MgTa4Ir5 [P4/mmm] by r2SCAN meta-GGA (remark: metallic, and in good metals electrons carry most of the heat) -> bulk over shear modulus 2.50, longitudinal sound speed 4.51 km/s, transverse sound speed 2.30 km/s, mean sound speed 2.58 km/s, Debye temperature 307 K, minimum lattice thermal conductivity 0.81 W/(m K)
strontium oxide (SrO3) [Aea2, orthorhombic] by r2SCAN meta-GGA -> electrons per atom (filled shells, O 2p) 4.3, band centre from the valence band top (filled shells, O 2p) -4.01 eV
BaCd2P2O8 [R-3, rhombohedral] by r²SCAN shifted to the HSE06 gap -> onset of direct absorption at 1 per μm 5.42 eV, computed onset above band gap 0.94 eV, onset of direct absorption at 10 per μm 6.23 eV, direct absorption at 589 nm 0.00 per μm, efficiency of an ideal solar cell 0.5 μm thick by direct absorption 0.0 %
Sc4CoRu2Ga intermetallic [R-3m, rhombohedral] by r2SCAN meta-GGA -> net moment 0.00 μB per atom
chromium cobalt phosphide (CrCo5P) [P4/mmm, tetragonal] by r2SCAN meta-GGA -> site moments (Cr) -2.25 μB, site moments (P) -0.04 μB
KCaZnBr5 [C2/c] by r²SCAN+rVV10 -> nearest neighbours (Zn–Br) 2.40 Å, nearest neighbours (Ca–Br) 2.77 Å, nearest neighbours (K–Br) 3.18 Å
manganese tin ruthenium oxide (MnSnRuO6) [P42nm, tetragonal] by r²SCAN+U -> electron mass (in the ab plane) 2.9 m_e, electron mass (along c) 1.2 m_e
Fr2NaLaAt6 [Fm-3m] by r²SCAN+rVV10 -> field gradient Vzz (Fr) 0.00 ×10²¹ V/m², field gradient Vzz (Na) 0.00 ×10²¹ V/m², field gradient Vzz (La) 0.00 ×10²¹ V/m², field gradient Vzz (At) 17.6 ×10²¹ V/m², field gradient's asymmetry (At) 0.00
Ni3S2 (nickel subsulfide) [Cmcm, orthorhombic] by r2SCAN meta-GGA -> shear modulus 54.6 GPa, Young's modulus 145 GPa, Poisson ratio 0.33, density 6.57 g/cm³, hydrostatic bulk modulus 138 GPa, universal anisotropy index 0.55 [expt.: Ni3S2 (heazlewoodite, R32): density 5.82 g/cm³ (directly measured, natural mineral)]
bismuth titanium sulfide (BiTiS2) [P3m1, trigonal] by r²SCAN+rVV10 -> absorption of a small sphere in water (400 to 700 nm) 20 μm²/μm³, absorption of a small sphere in water (700 to 1350 nm) 8.1 μm²/μm³
NbCu2SmSr2O8 [I4/mcm, tetragonal] by HSE06 hybrid DFT (remark: 4f levels left out) -> computed least direct gap 3.23 eV
Ag6Au2Sb [Immm] by r2SCAN meta-GGA -> bulk modulus 102 GPa